Simulation summary

* Ga4Se3S (Cm, monoclinic), ordering with Cm symmetry, 44% of pairs unlike: r2SCAN+D3(BJ)-ATM energy relative to the Cm ordering with 39% unlike pairs -1.394 meV atom⁻¹
* Sr2Mg2ZnHg3Si4 (P1, triclinic): BEEF-vdW (remark: doubtful: it includes the strain energy of another functional's geometry) energy relative to the Cm ordering with 39% unlike pairs -1.292 meV atom⁻¹